First-principles data

## hafnium tantalum nitride HfTaN2 (P-6m2, No. 187), (11-20) surface plane, 9.0 Å thick film
DFT (PBEsol) results
N(E) within ~0.2 eV of EF: 0.486 states/eV per atom

## cobalt nickel silicide CoNiSi (Pnma, No. 62)
DFT (PBEsol) results
volume: 10.5 Å^3/atom

## Zn2PI(11-20) slab (R3m, No. 160), 6.0 Å thick film
DFT (PBE) results
remark: doubtful: it includes the strain energy of another functional's geometry
γ_surf: 0.27 J m⁻²

## Zr3Ti2N5 (C2/m), (100) surface, 10.6 Å film
DFT (PBE) results
average nearest-neighbor distance ⟨dNN⟩: 2.118 Å
height difference between the highest and lowest nuclei in the film: 9.878 Å
minimum distance between any two atoms: 1.934 Å

## ZrTa2C3 (P-3m1), Sc substituting for Zr, 1 in 4
r2SCAN meta-GGA results
substitution energy E_sub: -0.11 eV

## CdSb-type zinc monoantimonide, Sb-site Ge, sublattice concentration 1/16
r2SCAN meta-GGA results
lattice parameter along the a axis: 6.180 Å
b lattice parameter: 7.712 Å
lattice parameter c: 8.090 Å
avg. dopant–NN distance (5 neighbors): 2.562 Å
relative change in mean atomic volume: -1.426 %

## In2S3 (R-3c), (0001) surface, 5.9 Å film
RPBE results
remark: doubtful: it includes the strain energy of another functional's geometry
γ_surf: 0.11 J m⁻²

## HfSSe (P3m1, No. 156)
CHGNet 0.3.0+D3(BJ) (machine-learned potential) results
volume: 22.6 Å^3/atom

## Rb3TlGa4Se4Te4 (C222)
DFT (PBEsol) results
reciprocal of the direction-averaged inverse hole effective mass: 0.672 m_e
energy of mixing ΔE_mix (reference states: TlGaSeTe and RbGaSeTe, both in space group Fmmm): 2.301 meV atom⁻¹

## Mn3Ir intermetallic (P63/mmc, No. 194), (0001) surface plane, 8.0 Å thick film
DFT (PBEsol) results
remark: doubtful
vacuum work function: 5.13 eV

## lithium bismuthate(11-20) slab (R-3c, No. 167), 8.2 Å thick film
PET-MAD-S 1.6 (machine-learned potential) results
γ_surf: 1.23 J m⁻²

## aluminum gallium arsenide Al5GaAs6 (P31m, No. 157), (10-10) surface plane, 12.1 Å thick film
HSE06@PBE results
ionization energy: 5.71 eV

## Ba3GaN3, (0001) film, about 8 Å thick (on the ordered crystal's own axes)
HSE06 hybrid DFT results
theoretical band gap Eg: 1.38 eV

## Sn3S2Se4 (Cm, No. 8), atomically thin sheet, 1L nanosheet
SevenNet-0+D3(BJ) (machine-learned potential) results
formation energy from the elements: -0.37 eV/atom

## chromium antimony trisulfide (P3m1, No. 156), atomically thin sheet, 1L nanosheet
DFT-LDA results
remark: doubtful: it includes the strain energy of another functional's geometry
formation energy from the elements: -0.28 eV/atom

## Ga2InP2As(010) slab (Cm, No. 8), 6.0 Å thick film
SevenNet-l3i5 (machine-learned potential) results
γ_surf: 0.63 J m⁻²

## CoNiCu intermetallic (Imm2, No. 44), (010) surface plane, 3.5 Å thick film
DFT (PBEsol) results
average nearest-neighbor distance ⟨dNN⟩: 2.383 Å
height difference between the highest and lowest nuclei in the film: 2.052 Å
minimum distance between any two atoms: 2.350 Å

## Pb5S4Se(100) slab (Immm, No. 71), 8.6 Å thick film
DFT (PBE) results
E_vac − E_CBM: 3.46 eV

## TaWCo6 (P-6m2), neutral Ta-on-Co antisite (site 2 of 2), 24-atom cell
r2SCAN meta-GGA results
N(E) within ~0.4 eV of EF: 0.817 states/eV per atom

## Mg2ZnO3, (001) film, about 9 Å thick ({110} on the underlying cubic axes), with Cu for the outermost Mg
DFT-LDA results
N(E) within ~0.2 eV of EF: 0.656 states/eV per atom

## MnP-type rhodium germanide(100) slab, 11.4 Å thick film
DFT (PBE) results
vacuum work function: 4.54 eV

## Ti3ZrS6O2 (Amm2, No. 38)
r²SCAN+rVV10 results
theoretical band gap Eg: 0.34 eV

## GaS (P-6m2), sheet, 1 layer
HSE06@PBE results
E_vac − E_CBM: 3.45 eV

## lead iodide (P63mc, No. 186), atomically thin sheet, 1L nanosheet
RPBE+D3 results
E_vac − E_CBM: 3.25 eV